[DFT-r2SCAN] Ni at the Σ11 [11̄0] symmetric tilt grain boundary with (113) boundary plane in fcc Rh, taking the place of rhodium atoms, 1.19 solute atoms per square nanometre (remark: the functionals differ on the solute's moment): nickel solute magnetic moment = 0.84 μB